{"compound": "Na₂CuAlP₂", "space_group": "Ibam", "method": "PBEsol, on the structure from r2SCAN+rVV10", "electronic permittivity in PBEsol": 9.05}
{"compound": "Ra₇SrO₈", "space_group": "P4/mmm", "method": "PBEsol, on the structure from r2SCAN+rVV10", "electronic permittivity in PBEsol": 4.36}
{"compound": "CsAuO", "space_group": "Pnma", "method": "PBEsol, on the structure from r2SCAN+rVV10", "electronic permittivity in PBEsol": 4.17}
{"compound": "MgAu(CN)₃", "space_group": "P2₁/m", "method": "PBEsol, on the structure from r2SCAN", "electronic permittivity in PBEsol": 3.78}